First-principles data

Crystal, Symmetry, System, Functional, Remark, Result
2H-AlN, -, "Al-site Sn, charge 0, spin 1/2, about Cs symmetry, nucleus: Al with 4 N at 1.88 to 1.89 Å, 3.06 Å from the atom with the most spin, mean of 2 alike", DD-PBE0 on HSE06 geometries, this charge is never the stable one, ²⁷Al quadrupolar coupling constant -2.11 MHz; local spin population from Voronoi analysis 0.002 electrons
gaseous Rh(PMe3), -, name: (trimethylphosphine)rhodium, G0W0@ωB97X-D3(BJ)//ωB97X-D3(BJ), not checked against measurements, "IE of occupied level 7, numbered from the top with degenerate levels merged 10.5 eV; IE of occupied level 8, numbered from the top with degenerate levels merged 11.8 eV; IE of occupied level 9, numbered from the top with degenerate levels merged 13.6 eV; IE of occupied level 10, numbered from the top with degenerate levels merged 14.0 eV; IE of occupied level 11, numbered from the top with degenerate levels merged 14.8 eV; IE of occupied level 12, numbered from the top with degenerate levels merged 15.2 eV"
Zn in fcc Rh (at the Σ5 (001) twist GB), -, "Rh-site substitution, solute areal density 2.77 nm⁻²", LAK + Landauer transport, the same calculation in r2SCAN missed its lab check on pure metals' clean boundaries; may not be converged, excess specific resistance relative to the clean boundary 0.098 fΩ m²; specific resistance 0.474 fΩ m²; mean reflection coefficient for electrons 53.2 %; conductance per area from the Landauer formula 1.123 ×10¹⁵ S/m²
rearranged amorphous Si3N4 with F and NH, -, "one impact of a neutral 50 eV Ar atom, incident at 55° from the normal, on a line that passes 0.90 Å from H 0.7 Å above the top and 0.89 Å from N at the top, slab at 0 K", r2SCAN, "not checked against measurements; one trajectory, not a mean; a learned potential made the glass", "total-energy difference, final state (relaxed slab, departed species at rest) minus initial state (undisturbed slab, free projectile) 6.52 eV"
In0.5Ga0.5As(110) (clean surface), -, "surface Ga atom (bonded to 3 As, and to P of the adsorbate; 0.6 Å below the adsorbate-free surface's top heavy atom) beside intact adsorbed PH3, adsorbate coverage of 0.69 per nm²", r2SCAN ΔSCF on r2SCAN+rVV10 geometries, "its lab check passed, but had no case like this; the alloy is an ordered stand-in; its calibration, in a metal, may not carry over", "Ga 2p3/2 core ionization energy (relative to the vacuum level of the surface with no adsorbate, calibrated using one experimental peak) 1121.86 eV"
amorphous oxide with a metal composition of In:Ga:Zn = 1:2:1, -, "O atom (neighbours Ga at 1.87 Å (which has 5 O), Ga at 1.88 Å (3 O), In at 2.08 Å (5 O); 2.57 Å from the defect) at an O vacancy (charge 0; the missing O was bonded to 1 In and 2 Ga; nearest metals Ga at 1.6 Å, Ga at 1.6 Å, In at 2.9 Å, Ga at 3.1 Å and Zn at 3.1 Å), broadened by 1 eV, energy scale aligned to the experimental peak of ZnO", LAK with a full core hole on r2SCAN geometries, not checked against measurements; a learned potential made the glass, oxygen K-edge photoabsorption cross section at peak 1 of 3 1.02 Mb; O K-edge XAS peak cross-section (peak 2 of 3) 0.98 Mb; σ_abs at the 3rd of 3 O K-edge peaks 0.31 Mb
a parallel bilayer of MoGe2N4 sliding from AbBcBbA BcCaCcB to AbBcBbA CaAbAaC stacking, -, "sites lettered from the bottom, anions in capitals", rev-vdW-DF2, not checked against measurements; this method probably binds layers somewhat too strongly, interlayer cohesive energy 20.96 meV/Å²; interlayer sliding barrier 14.12 meV per unit cell; sliding energy barrier per unit area 1.799 meV/Å²
"Cd-substituted GaP (F-43m, 1.56% Cd occupancy on the Ga site, 3.9×10²⁰ cm⁻³)", -, "neutral dopants arranged periodically, fixed undoped r2SCAN cell, without spin-orbit interaction", LAK on r2SCAN geometries, not checked against measurements, energy of the lowest VBM-derived level in the doped crystal relative to the undoped VBM -0.345 eV; spectral weight (SW) of the lowest of the levels split from the top of the valence band 13 %; dopant-induced energy shift of the second-lowest-lying state split from the valence-band edge 0.097 eV; VBM spectral weight (second split component from the bottom) 86 %
"loss of a C atom from COH* to the Ir(100) surface, leaving OH* + C*", -, -, harmonic transition-state theory on RPBE//rev-vdW-DF2, -, "log10(kf/s⁻¹) at 200 °C -1.9; log10(kf/s⁻¹) at 300 °C 0.6; log10(kf/s⁻¹) at 400 °C 2.4; log10 of the reverse rate constant in s⁻¹ at 300 °C, per site at unit coverages 0.8"
α-GaN, -, "Ga-site Zn neighboring a Ga-site vacancy, charge -1, spin 3/2, about C1 symmetry, nucleus: N with 3 Ga at 1.93 Å, 3.6 Å from the atom with the most spin", HSE06, -, ¹⁴N Fermi contact hyperfine constant 11.9 MHz; ¹⁴N anisotropic hyperfine constant b (A∥ = a + 2b) 12.6 MHz; ¹⁴N NQCC 4.10 MHz; asymmetry of the EFG tensor 0.04; local spin population from Voronoi analysis 0.832 electrons; spin-up minus spin-down s occupation in the atom's PAW sphere 0.023 electrons
bare TiC(100), -, "ordered monolayer of the amine C8H19N (R-NH2 → RNH2*, R = octyl), 5.36 molecules per nm², 1 per cell", rev-vdW-DF2, this kind of calculation missed its lab check; such tilts were far too large, tail-group tilt (from surface normal) 23 °
N-doped Pca2₁ Hf0.5Zr0.5O2 with N substituting on 3.12% of the anion sublattice and compensating O vacancies on 1.56% of O sites, -, "(001) film with εxx = εyy = -2% in the film plane, one Hf16Zr16O61N2 SQS supercell, homogeneous reversal via space group Pbcm, O atoms traversing the cation planes", r2SCAN, the same calculation in r2SCAN+rVV10 missed its lab check; real films switch at far lower fields, "theoretical intrinsic coercivity from the steepest slope of the polarization-reversal path, forward 20.0 MV/cm; intrinsic coercive field from the maximum slope of the switching path, backward 19.0 MV/cm"
gas-phase reaction NbF5 + HBr → NbBrF4 + HF, -, -, transition-state theory with Eckart tunneling on PBE0-D3(BJ)//ωB97X-D3(BJ), the same calculation in ωB97M-V missed its lab check on rates, log₁₀[k∞(100 °C)/(cm³ molec⁻¹ s⁻¹)] -16.9; log₁₀[k∞(200 °C)/(cm³ molec⁻¹ s⁻¹)] -16.1; log₁₀[k∞(300 °C)/(cm³ molec⁻¹ s⁻¹)] -15.5; log₁₀[k∞(400 °C)/(cm³ molec⁻¹ s⁻¹)] -15.1
reaction 6 Al(C2H5)3(g) + 1/2 [ScBr3]2(g) → Al3Sc(s) + 3 Al(C2H5)2Br(g) + 6 C2H4(g) + 6 C2H6(g), -, -, CCSD(T) with measured sublimation enthalpies and rev-vdW-DF2's formation energy of the solid, -, 298 K reaction enthalpy 0.33 eV
amorphous indium-zinc oxide (1:3 In:Zn), -, "O atom (bonded to 4 Zn; 3.78 Å from the defect) at interstitial H (charge -1; as a hydroxyl; nearest metals Zn at 2.5 Å, In at 2.5 Å, Zn at 2.6 Å, In at 2.7 Å and Zn at 2.7 Å)", r2SCAN, "such values missed their lab check; a learned potential made the glass; it may ionize in a larger cell; metals trap two of the electrons, and in HSE06 such forms are almost never as stable as charge +1", ¹⁷O quadrupole coupling C_Q (eQV_zz/h) -1.88 MHz; asymmetry ηQ of the quadrupole coupling tensor 0.80
ZB AsGa, -, "Ga-site Na, lowest-energy structure taken separately for each charge", r2SCAN, -, "relaxation volume at charge -1, Fermi level at the top of the valence band 12.9 Å^3; relaxation volume of the defect with charge -1, electron chemical potential at the CBM -4.8 Å^3; gradient of formation energy against tensile biaxial strain, (001) plane, charge -1, p-type limit (EF at VBM) -67 meV/%; strain sensitivity of the defect formation energy under [110] uniaxial tensile stress, signed minimum over orientations (q = -1, Fermi level at VBM) -44 meV/%; max. dE_f/dε over orientations (uniaxial stress ∥ [110], tensile ε > 0, q = -1, EF = E_VBM) -22 meV/%"
interfacial diffusion of C at the Cu(111)/β-Si3N4(0001) coincidence interface, -, "9:1 surface unit cells, twist angle 0°, in-plane strain in Si3N4 of -0.3% and -0.3%", r2SCAN, this method missed its lab check; an idealized interface, activation energy for migration of interstitial C along [-101] 1.76 eV; activation energy for migration of interstitial C along [1-21] 1.76 eV
clean hexagonal La2O3(0001) slab, -, "ordered monolayer of the sulfonic acid C18H38O3S (R-SO3H → RSO3* + H*, R = octadecyl, H* on a surface anion)", optB88-vdW on rev-vdW-DF2 geometries, "not checked against measurements; a small difference, which magnifies errors; at one density or more, includes a rearrangement of the surface", reaction energy per additional molecule as coverage goes from 2.99 to 3.74 nm⁻² (negative if favourable) -4.7 eV; reaction energy per additional molecule as coverage goes from 3.74 to 4.99 nm⁻² (negative if favourable) -1.0 eV
gas-phase reaction TiBr2Cl2 + HCl → TiBrCl3 + HBr, -, -, transition-state theory with Eckart tunneling on CCSD(T)//ωB97X-D3(BJ), "the same calculation in ωB97M-V missed its lab check on rates; its basis overbinds saddles with such heavy atoms, so the barrier is probably too low", log₁₀[k∞(100 °C)/(cm³ molec⁻¹ s⁻¹)] -22.0; log₁₀[k∞(200 °C)/(cm³ molec⁻¹ s⁻¹)] -20.0; log₁₀[k∞(300 °C)/(cm³ molec⁻¹ s⁻¹)] -18.7; log₁₀[k∞(400 °C)/(cm³ molec⁻¹ s⁻¹)] -17.8
monoclinic HfO2, -, "Hf-site Sc neighboring H at an interstitial site, charge +1, spin 1/2, about C1 symmetry, nucleus: O with 1 H at 1.84 Å, 2 Hf at 2.05 to 2.18 Å and 1 Sc at 2.11 Å, 2.69 Å from the atom with the most spin", r2SCAN on HSE06 geometries, -, e²qQ/h for ¹⁷O -1.43 MHz; local spin population from Voronoi analysis 0.098 electrons
pristine Al(111), -, "surface Al atom (bonded to 6 Al, and to Cl of the adsorbate; 0.3 Å above the adsorbate-free surface's top heavy atom) beside the adsorbed product of the step TaCl5 → TaCl4* + Cl*, adsorbate coverage of 0.91 per nm²", PBEsol ΔSCF on r2SCAN+rVV10 geometries, "its lab check passed, but had no case like this; the product may have lower forms", BE(Al 2p3/2) relative to the Fermi edge with single-line experimental calibration 73.04 eV; Al 2p3/2 BE shift from the substrate signal 0.40 eV
unpassivated germanium (100) in the p(2×2) tilted-dimer structure, -, "Ga atom (bonded to 3 C, and to Ge of the surface) of intact adsorbed GaMe3, adsorbate coverage of 0.78 per nm²", r2SCAN on r2SCAN+rVV10 geometries, "at best metastable, as a reacted form is lower", "Bader charge on Ga in the ground state 1.17 e; Bader charge on Ga in the core-hole state, including the charge of the hole 1.34 e; number of electrons gained by the adsorbate on core-hole formation from Bader analysis, which overestimates the charge transfer 0.35"
elementary step AlH(CH2CHCH2)* + * → AlH* + CH2CHCH2* on Al-terminated Ni2Al3(10-11), -, -, RPBE//rev-vdW-DF2, this method puts whole depositions too far uphill, reaction energy with each species adsorbed separately -0.34 eV
bare RuAl(110), -, "ordered monolayer of the carboxylic acid C12H22O2 (R-COOH → RCOO* + ½ H2, R = undec-10-enyl), 3.19 molecules per nm², 2 per cell", r2SCAN+rVV10 on rev-vdW-DF2 geometries, this kind of calculation missed its lab check; r2SCAN+rVV10's magnetism here may be an artefact; such changes were mostly too negative, change in work function after coating (Δφ) -0.81 eV
SiCl2I2 on the Si-terminated (110) surface of Mo5Si3, -, -, RPBE//rev-vdW-DF2, the same calculation in rev-vdW-DF2 missed its lab check, "adsorption energy ΔE_ads (exothermic negative) 0.39 eV; energy of formation from HCl(g), SiH4(g), HI(g) and H2(g) -2.11 eV"
hafnon (HfO4Si), -, "Hf-site Cu, net spin moment: 3 μB for charge 0, 2 μB for charge -1", HISS, the same atoms are lower as another defect; the spin is unsure; this method missed its lab check, E(0/-) - E_VBM 1.46 eV; E_CBM - E(0/-) 6.74 eV
amorphous indium-gallium oxide (3:1 In:Ga), -, "O atom (bonded to 4 In; 3.04 Å from the defect) at an O vacancy with one H 3.6 Å away (charge -1; as H on metal; the missing O was bonded to 3 In and 1 Ga; the metals nearest to the vacant site are Ga at 1.3 Å, In at 1.7 Å, In at 2.6 Å, In at 2.6 Å and In at 3.7 Å)", HSE06 on r2SCAN geometries, "such values missed their lab check; a learned potential made the glass; metals trap two of the electrons, and in HSE06 such forms are almost never as stable as charge +1", ¹⁷O quadrupole coupling C_Q (eQV_zz/h) 2.22 MHz
α-cristobalite SiO2(101) surface with 4.9 single silanol groups per nm², -, "C atom (in C4H9O2Sb; bonded to H, O and C) of the adsorbed product of the step O-Sb(OEt)2* + H → O-Sb(OEt)(OCHMe)* + H2 (earlier: Sb(OEt)3 binds at O-H and loses OEt as EtOH), adsorbate coverage of 0.61 per nm²", r2SCAN ΔSCF on r2SCAN+rVV10 geometries, "not checked against measurements; the product may have lower forms; less sure, as electrons probably drifted into a level that the hole pulls down; about the mean of a spin-split line", "core-level C 1s binding-energy shift (relative to C bonded to 2 H, O and C in gaseous Sb(OEt)3) -0.66 eV; final-state (screening) part of the C 1s shift (relative to C bonded to 2 H, O and C in gaseous Sb(OEt)3) -0.66 eV"
Si2Ti, Fddd, "isolated 2.98 nm thick (001) slab, axes a, b, c in increasing length, film of 14 atomic layers with an ordered H adsorbate layer of 5.1 atoms per nm² on top, conduction along [100] at 300 K", RPBE on rescaled r2SCAN geometries, not checked against measurements, "ballistic conductance divided by width (Gb/W) 20.9 G₀/nm; Sharvin conductance per unit area 0.537 ×10¹⁵ S/m²; ballistic conductance per unit area normalised by its bulk value 0.812; σ/σ_bulk (same constant τ) 0.640; G_bal/G_bal,clean along the same crystal direction 0.984"
vacant O site near the interface of orthorhombic-phase HfO2(100) on amorphous Al2O3, -, "2.1 Å from interface 2 on the orthorhombic HfO2 side, site coordinated by 3 Hf", HSE06, one site in one model; this method missed its lab check; includes rebonding, "1D configuration coordinate offset ΔQ, charge states 0/-2 7.7 amu^½ Å"
bare Co(0001), -, "C atom (in CO; bonded to O, and to 3 Co of the surface) of the adsorbed product of the step Mo(CO)6 → Mo(CO)5* + CO*, coverage 1.19 per nm²", r2SCAN ΔSCF on r2SCAN+rVV10 geometries, "its lab check passed, but had no case like this; the product may have lower forms", BE(C 1s) relative to the Fermi edge with single-line experimental calibration 285.24 eV
gaseous MoCl3(OMe), -, name: trichloro(methoxo)molybdenum, binary-encounter-Bethe (BEB) theory on G0W0 levels//ωB97X-D3(BJ), not checked against measurements, total electron ionization cross section at 70 eV 19.9 Å²; total electron ionization cross section at 100 eV 19.3 Å²; total electron ionization cross section at 200 eV 15.3 Å²; total electron ionization cross section at 500 eV 8.94 Å²; total electron ionization cross section at 1000 eV 5.41 Å²